Calculated properties

Ta2FeZn2O8 (C2/c, no. 15) was studied in r²SCAN+U, where its closest Ta–O contact distance equals 1.84 Å, its closest Zn–O contact distance equals 1.95 Å and its closest Fe–O contact distance equals 2.05 Å.